Simulation summary

## baddeleyite-type HfO2, complex formed by a La substitutional on Hf and a Sn substitutional on Hf (LaHf–SnHf), charge 0, spin 1/2, about C1 symmetry, nucleus: Hf with 7 O at 2.00 to 2.34 Å, 2.17 Å from the atom with the most spin
HSE06 results
remark: the isotropic part lacks core polarization
Hf-177 isotropic HFCC: -23.4 MHz
¹⁷⁷Hf anisotropic hyperfine parameter b (A∥ = a + 2b): -0.81 MHz